DFT results

* RbMgSb (space group No. 129): DFT-PBEsol (remark: doubtful) mean electronic relative permittivity 7.840, long-wavelength refractive index (mean over directions) 2.800
* BaCaNi (space group P21/m): PET-OMat-S (machine-learned potential) volume 35 Å³ per atom
* Hf3VS8 (space group P2/m), Ta substituting for Hf (site 1 of 3), 1 in 6: rVV10 substitution energy 1.6 eV
* CaPb2Te3(010) slab (space group No. 71), 16.0 Å slab: DFT-HSE06 surface energy 0.2 J/m²